According to PBEsol ΔSCF on r2SCAN+rVV10 geometries, a C atom (bonded to 3 H and N; one of 4 alike) of intact adsorbed Hf(NEtMe)4 on amorphous Al2O3 with 7.2 OH groups/nm² (coverage 0.45 per nm²) (remark: not checked against measurements; one small patch, and a learned potential made the glass; the surface is metastable, as it has a lower form; at best metastable, as a reacted form is lower) has a C 1s core-level shift (CLS) vs. C bonded to 3 H and N in gas-phase TEMAH, averaged over 4 such atoms of -0.22 eV.
At the HSE level, interstitial H near the GeO2/Ge(111) interface (5.8 Å into the amorphous GeO2 from interface 1, bonded to 1 O at charge +1, bonded to 1 O at charge -1) (remark: one site in one model; one charge is only metastable; includes a wider rearrangement of the stack; the H stays a proton, with its electrons on the stack's own atoms; its depth differs with its charge; this method missed its lab check; includes rebonding) shows a ΔQ between the relaxed geometries of charge states +1 and 0 of 21.2 amu^½ Å.
At the G0W0@ωB97X-D3(BJ)//ωB97X-D3(BJ) level, gaseous SnH3Cl (name: chlorotrihydridotin) shows a negative of the energy of occupied level 1 relative to vacuum, counted from the highest, degenerate levels grouped of 11.4 eV.
According to r2SCAN molecular dynamics, one impact of a neutral 25 eV Ar atom on β-Si3N4(0001) with 6.0 OH and 6.0 NH per nm² (incident along the normal, on a line that passes 1.51 Å from H 1.1 Å above the top and 0.44 Å from H 0.5 Å above the top, slab at 0 K, depths below the host's highest atom, negative above it) (remark: one trajectory, not a mean) has a slab kinetic energy at 1.2 fs of 0.00 eV, a slab kinetic energy at 7.1 fs of 0.00 eV, a slab kinetic energy at 13 fs of 0.02 eV, a slab kinetic energy at 19 fs of 0.79 eV, a slab kinetic energy at 24.9 fs of 4.35 eV and a slab kinetic energy at 26.6 fs of 5.83 eV.
At the r²SCAN level, S_C in 4H-SiC (P63mc, hexagonal) (4H polytype, charge +1, Cs symmetry) shows a mean bond length d_S–Si from the defect S to its 3 nearest Si atoms (96-atom host supercell, 1×1×1 k-mesh) of 2.179 Å and a total magnetic moment (spin contribution) of 1 Bohr magnetons.
According to RPBE, V at the coincidence interface of Cu(111) with N-terminated WC-type TaN(0001) (one solute atom per 0.66 nm², matched at 4:3 surface cells, rotated by 30°, TaN strained by -0.6% and -0.6%) (remark: not checked against measurements; an idealized interface, with no sites tried inside the TaN; the two sides sheared, so it depends on the coverage) has a solute segregation energy to the lowest-energy site from a substitutional site in bulk Cu (negative if bound) of -2.81 eV.
At the HSE06 on r2SCAN+rVV10 geometries level, HfS2 (P-3m1) with 5.56% of the S sites occupied by N (1.7×10²¹ cm⁻³) (bulk layered crystal, periodic array of neutral dopants, at the undoped r2SCAN+rVV10 lattice, no spin-orbit coupling) (remark: not checked against measurements) shows a valence band maximum minus Fermi energy for the pristine crystal with an equal number of holes in the rigid-band picture of 0.273 eV and a DOS at the Fermi level in the rigid-band approximation (undoped host, same hole density) of 1e+22 per eV per cm³.
According to a mean-field microkinetic model on r2SCAN+rVV10//rev-vdW-DF2 (worse than guessing on published processes), Mo growth on Mo(111) by thermal ALD, half-cycle A: Mo(C6H6)2, half-cycle B: N2H4 (doses: 10 Pa for 2 s then 100 Pa for 10 s, with 5 s purges) (remark: this model missed its lab check; the model has no sink for the precursor's carbon, so any that stays limits growth; saturation is unsure, as dense layers rebuild the surface; no growth of Mo, with solid C favoured; that may be false, as this functional puts deposition too far uphill) has a net Mo GPC at 200 °C of 0.00 atoms/nm² and a net Mo GPC at 300 °C of 0.00 atoms/nm².
At the rev-vdW-DF2 level, the reaction Ni(Me-amd)2(g) + 4 NH3(g) → Ni(s) + 8 HCN(g) + 11 H2(g) (Me-amd: N,N'-dimethylacetamidinate) (remark: this method missed its lab check, putting depositions too far uphill) shows a reaction energy without zero-point or thermal corrections of 15.25 eV, a Gibbs free energy of reaction at 200 °C and 1 bar partial pressure of each gas of 3.47 eV, a Gibbs free energy of reaction at 300 °C and 1 bar partial pressure of each gas of 1.58 eV and a Gibbs free energy of reaction at 400 °C and 1 bar partial pressure of each gas of -0.32 eV.
According to r2SCAN+rVV10, SiH2(NHtBu)2 adsorbed on bare Ti(0001) (coverage 0.64 per nm², intact) (remark: this method missed its lab check; the slab's magnetism is unchecked; the slab's magnetism is probably much exaggerated; at best metastable, as a reacted form is lower in r2SCAN+rVV10) has a binding energy to the surface (negative if bound) of -2.85 eV.
At the RPBE//rev-vdW-DF2 level, CH3N(CH3)CH2CHN(CH3)CH3(ads) → CH3N(CH3)CH2CH(ads) + N(CH3)2(ads) on NiAl(100) with Al termination (remark: not checked against measurements) shows a reaction energy E_rxn, non-interacting separate adsorbates of -1.55 eV.
According to r2SCAN+rVV10//rev-vdW-DF2, the reaction Al(CH3)3* → Al(CH3)2* + CH3* on Al/Sc-terminated Al3Sc(111) precovered with 2.5 (MeCp) per nm² (2.03 nm² cell) (remark: the same calculation in rev-vdW-DF2 missed its lab check on clean surfaces' barriers; the surface itself rearranges; the layer rearranges into a higher form than its reference, and a lower one may exist; may include a further rebuilding of the surface; any barrier to entering the layer is left out) has an energy of the activated complex relative to the reactant in the gas phase of -0.30 eV.
According to r2SCAN on HSE06 geometries, a nearest-neighbor F_O–S_O pair in m-HfO2 (charge 0, spin 1/2, on the O site with 3 Hf at a mean 2.08 Å and the O site with 3 Hf at a mean 2.08 Å, about C1 symmetry, nucleus: S with 4 Hf at 2.40 to 3.03 Å, 1 F at 2.63 Å and 2 O at 2.73 to 2.75 Å, part of the defect, 2.4 Å from the atom with the most spin) (remark: this charge is never the stable one; the isotropic part lacks core polarization) has an A_iso(³³S) of -3.35 MHz and a dipolar part T of the ³³S hyperfine tensor (A∥ = A_iso + 2T) of 0.42 MHz.
According to r²SCAN, Bi substituting for Ti in amorphous Ti47N33O20 (mean over sites) (remark: a learned potential made the glass) has a Bader charge on the Bi atom of 0.40 e, a V_Bader(Bi) of 20.6 Å³, a Bi magnetic moment of 0 Bohr magnetons and a nearest-neighbour distance from Bi of 2.31 Å.
At the HSE06 (partly with r2SCAN force constants) + T-matrix and Boltzmann transport level, Al_i in ZnInGaO4 (R3m, rhombohedral) (ordered model, charge +3, no free-carrier scattering, 1e20 defects/cm³) (remark: the same calculation in r2SCAN missed its lab check on dopants that give free carriers; the defect's scattering is probably a little low; the real, disordered material conducts heat much less well) shows an average phonon-defect relaxation rate 1/τ at 0.5 THz, force-constant change only of 0.13 ns⁻¹, an average phonon-defect relaxation rate 1/τ at 1 THz, force-constant change only of 2.6 ns⁻¹, an average phonon-defect relaxation rate 1/τ at 1.5 THz, force-constant change only of 66 ns⁻¹, an average phonon-defect relaxation rate 1/τ at 2 THz, force-constant change only of 95 ns⁻¹, an average phonon-defect relaxation rate 1/τ at 3 THz, force-constant change only of 110 ns⁻¹ and an average phonon-defect relaxation rate 1/τ at 4 THz, force-constant change only of 150 ns⁻¹.
At the HSE06-D3(BJ)//r2SCAN+rVV10 level, the reaction OH* + AcOH → OAc* + H2O (surface group's replacement) on hydroxyl-covered (0001) face of hexagonal La2O3 with an areal density of 10.0 OH nm⁻² (1.20 nm² cell) (remark: not checked against measurements) shows a reaction energy for the lowest-energy site found, between separated reactants and separated products of -1.01 eV.
At the rev-vdW-DF2 level, the band of the Si-O stretch of OH bonded to Si (mixed with the motion of the slab's own bonds; bend of OH bonded to Si; 7 modes per cell) at the reacting site after the step O-H* + RuCpEt(CO)2 → O-Ru(C5H5)(CO)2* + C2H6 on α-cristobalite SiO2(101) slab bearing 4.9 single silanols (≡Si-OH) per square nanometer of surface (1.6 nm² cell) (remark: not checked against measurements; the product may have lower forms) shows an IR intensity per cell with the field normal to the surface of 280 km/mol.
According to optB86b-vdW on r2SCAN geometries, dissolved Co in ZrC (Fm-3m, cubic) (rich limits set by the pure elements or spontaneous vacancies, ignoring other compounds) (remark: the same calculation in r2SCAN missed its lab check) has an equilibrium activation energy for diffusion by the C vacancy mechanism, relative to its most stable site (Zr-rich limit) of 1.72 eV and an activation energy for C-vacancy-mediated diffusion at equilibrium under C-rich conditions, referenced to the most stable site of 3.73 eV.
According to HSE, an N atom (bonded to 1 Al at 1.90 Å and 3 Ga at 1.95 to 1.97 Å; 3.9 Å from the defect's centre; 5.9 Å into the Al0.25Ga0.75N from the interface at the N face (000-1) of Al0.25Ga0.75N) at interstitial H (charge -1; 4.5 Å into the Al0.25Ga0.75N from the interface at the N face (000-1) of Al0.25Ga0.75N) in a stack of Al0.25Ga0.75N/SiO2 heterostructure formed on the polar surfaces of Al0.25Ga0.75N (remark: one small model of the interface) has a ground-state N partial charge from intrinsic atomic orbitals of -0.91 e.
At the HSE06 on r2SCAN+rVV10 geometries level, the antipolar Pbca phase of HfO2 with uncompensated oxygen vacancies at 3.12% of the oxygen sites (clamped to the polar phase's (111) plane at 0% biaxial strain, in its own lowest orientation, Hf32O62 cell) (remark: not checked against measurements) shows a total energy relative to the ferroelectric orthorhombic (Pca2_1) film of -14.7 meV per formula unit.
According to r²SCAN, a nearest-neighbor Cd_In–Vac_P pair in zinc-blende InP (F-43m, cubic) (charge 0, atom: Cd with 3 P at 2.49 Å, part of the defect) (remark: the vacancy's electrons may be shared out unevenly) has a ground-state partial charge on cadmium from Bader analysis of 0.54 e.
According to r2SCAN+rVV10, initially bare GaAs(110), after adsorbing 8.9 HCl per nm² (1.35 nm² cell) (remark: a rebuilt layer, which a real surface needn't reach; from a provisional projection) has an average ICOHP of uncleaved gallium–arsenic back bonds before the surface is modified (raised surface Ga with 1 added Cl attached) of -5.55 eV and an avg. intact Ga-As back-bond ICOHP (after modification, lifted surface Ga bonded to 1 added Cl) of -5.46 eV.
At the r²SCAN level, O-deficient, Na-doped monoclinic Hf0.5Zr0.5O2 (P21/c), 6.25% of cation sites holding Na and 4.69% of O sites empty for charge neutrality (stress-free, one quasi-random Hf15Zr15Na2O61 cell) (remark: not checked against measurements) shows an energy above the polar orthorhombic phase (Pca2_1) of -55.6 meV per formula unit.
According to r2SCAN+rVV10, the reaction CoCl* + F* + SiCl4(g) → CoCl2* + SiFCl3(g) at a top Co atom (originally bonded to 5 F) on CoF2 (110) surface (1.25 nm² cell) (remark: not checked against measurements; a structure isn't fully relaxed) has an energy of reaction for ligand uptake of -0.85 eV.